With DFT-PBEsol, we obtain for the neutral point defect Ag_i in Ag4Al3 [No. 160] (Al-rich environment, 28 atoms per supercell) a formation energy of 3.9 eV. Calculations on the (11-20) surface of V3CoNi2Si3 [P3m1] (7.4 Å film) with DFT-PBEsol yield a work function of 4.3 eV. Calculations on the point defect Sc_Ti (next to 7 Co and 7 Ti) in Ti4Co3 [No. 148] (1 of 16 replaced) with DFT-r2SCAN yield a substitution energy of 0.3 eV. Calculations on a slab model of the (010) surface of Ca2PtP (with a thickness of about 9 Å, orientation given in the ordered crystal's own axes) with DFT-PBEsol yield a lattice constant a of 4.280 Å, a lattice constant b of 9.769 Å, a mean distance to the nearest neighbour of 2.628 Å and a height between the outermost atoms of 6.370 Å. With DFT-r2SCAN, we obtain for Sr substituting for Ca in Ca2Pd3Zn [R-3m] (1 in 8) a substitution energy of 0.3 eV. Calculations on Ga2BN3 [No. 44] with sX-LDA yield a calculated widest gap near the Fermi level of 3.728 eV and a calculated gap between filled and empty levels of 3.728 eV. Calculations on a neutral Se-on-P antisite in Zn4P6N12Se [I-43m] (46-atom cell) with PBEsol+U yield a net spin moment of the cell of 0.999 μB and a largest spin moment on one atom of 0.146 μB. With DFT-r2SCAN, we obtain for the neutral point defect V_Rh in CdRh2O4 [No. 227] (supercell of 28 atoms) a net spin moment of the cell of 1 μB and a largest spin moment on one atom of 0.353 μB.